Calculated properties

| compound | space group | case | theory | remark | highest zone-center phonon [cm-1] |
|---|---|---|---|---|---|
| trigonal Ga5Al3TeSe7 | P3m1 | -2.25% (0001) biaxial strain, out-of-plane dimension fixed | HSE06+D3(BJ) | without LO-TO splitting | 485 |